Computed values

r²SCAN gives monoclinic La2MnZrS6 in P2_1/c a total magnetic moment per atom of 0.00 μ_B/atom.
r²SCAN predicts that Li3PaPu2S6 in C2/m has a total magnetic moment per atom of 1.00 μ_B/atom.
r²SCAN predicts that monoclinic CeNp5P6 in C2/m has a total magnetic moment per atom of 1.55 μ_B/atom.
r2SCAN+U predicts that Cs2CoP4O12 in P21/c has a total magnetic moment per atom of 0.00 μ_B/atom.
r²SCAN predicts that rhombohedral TiTa3Fe8 in R3m has a total magnetic moment per atom of 1.29 μ_B/atom.
r²SCAN predicts that Ca2CuF6 in P42/mnm has a total magnetic moment per atom of 0.11 μ_B/atom.
r²SCAN gives orthorhombic MnRhPdPt in Pmmm a total magnetic moment per atom of 0.00 μ_B/atom.
r²SCAN gives cubic Co2NbSn a total magnetic moment per atom of 0.75 μ_B/atom. In experiments on it, the saturation moment per atom is 0.13 μB (L2_1).
r²SCAN gives La5FePb3 in P63/mcm a total magnetic moment per atom of 0.12 μ_B/atom.
r²SCAN predicts that tetragonal V3W in P4/mmm has a total magnetic moment per atom of 0.00 μ_B/atom.
r²SCAN gives tetragonal CoRh6Pt in P4/mmm a total magnetic moment per atom of 0.00 μ_B/atom.
r²SCAN predicts that orthorhombic Rb2NpF6 in Cmcm has a total magnetic moment per atom of 0.00 μ_B/atom.
r2SCAN+rVV10 predicts that tetragonal Cs2EuI2Cl2 in I4/mmm has a total magnetic moment per atom of 1.00 μ_B/atom.
r²SCAN gives orthorhombic Ti6Rh5Au in Immm a total magnetic moment per atom of 0.00 μ_B/atom.
r²SCAN gives monoclinic NaGd(NH2)4 in C2/c a total magnetic moment per atom of 0.00 μ_B/atom.
r2SCAN+rVV10 gives monoclinic Np2H2BrCl3 in Pm a total magnetic moment per atom of 0.00 μ_B/atom.
r²SCAN gives orthorhombic Eu5V3O7S6 in Pmmn a total magnetic moment per atom of 1.62 μ_B/atom.
r2SCAN+U predicts that monoclinic NaFeTc2O8 in C2/m has a total magnetic moment per atom of 0.25 μ_B/atom.
r2SCAN+U predicts that Pb2MnReO6 in C2/m has a total magnetic moment per atom of 0.40 μ_B/atom.
r2SCAN+rVV10 gives C12H12CoN10O2 in P21/c a total magnetic moment per atom of 0.00 μ_B/atom.
r²SCAN predicts that monoclinic MgNb5Rh6 in P2/m has a total magnetic moment per atom of 0.00 μ_B/atom.
r2SCAN+rVV10 predicts that triclinic C18H20CuN2O10S2 in P-1 has a total magnetic moment per atom of 0.02 μ_B/atom.
r2SCAN+U predicts that Rb2MnF4 in I4/mmm has a total magnetic moment per atom of 0.00 μ_B/atom.
r2SCAN+U predicts that monoclinic BaNiPuO6 in C2/c has a total magnetic moment per atom of 0.00 μ_B/atom.